r2SCAN gives FeWSe4 (P2/c) a density of states within about 0.4 eV of the Fermi energy of 0.505 states/eV per atom. r2SCAN predicts that Ag8CaSr3 (C2) (at 0.5 GPa) has a density of states within about 0.4 eV of the Fermi energy of 0.372 states/eV per atom. OFR2 predicts that AlIn7P8 (Pmm2) (remark: doubtful: the cells may differ in a second way, such as a distortion that only some of them made, so their differences needn't come from the stated change) has a density of states within about 0.4 eV of the Fermi energy of 0.327 states/eV per atom. LDA gives GaNi9Sc2 (P4/mmm) (-2.4% biaxial strain in the (001) plane) a density of states within about 0.4 eV of the Fermi energy of 0.999 states/eV per atom, a near-E_F spin polarization of -5.13 % and a maximum atom-resolved spin moment of 0.099 μ_B. SOGGA11 gives In5C3As (P6_3mc) a density of states within about 0.4 eV of the Fermi energy of 0.143 states/eV per atom. PBEsol predicts that Ta4CoCu3Al4 (Amm2) has a density of states within about 0.4 eV of the Fermi energy of 0.736 states/eV per atom. PBEsol gives InSb (Cmcm) (+2% biaxial strain in the (100) plane, other dimensions held) a density of states within about 0.4 eV of the Fermi energy of 0.394 states/eV per atom, a strain energy E_s of 7.653 meV atom⁻¹ and a mean in-plane stress σ_∥ (positive = tensile) of 2.092 GPa. BLYP gives BiIn3Ag12 (Im-3m) (-3.6% uniaxial strain along [001]) (remark: doubtful: the k-mesh, or the interpolation on it, may be too coarse) a density of states within about 0.4 eV of the Fermi energy of 0.307 states/eV per atom. HSE06 predicts that Ga4Ni (P3_121) has a density of states within about 0.4 eV of the Fermi energy of 0.286 states/eV per atom. SCAN gives ZrHfN2 (C2/m) (+1% biaxial strain in the (001) plane) a density of states within about 0.4 eV of the Fermi energy of 0.307 states/eV per atom. BLYP+SOC gives FeWTa2 (P4/mmm) (spins alternating (110) planes) a density of states within about 0.4 eV of the Fermi energy of 0.764 states/eV per atom, a maximum atom-resolved spin moment of 0.323 μ_B and a largest orbital moment magnitude on any atom of 0.027 μ_B. r2SCAN predicts that FeIr3 (Cmcm) (+2% biaxial strain in the (001) plane, other dimensions held) has a density of states within about 0.4 eV of the Fermi energy of 0.883 states/eV per atom and a maximum atom-resolved spin moment of 3.146 μ_B.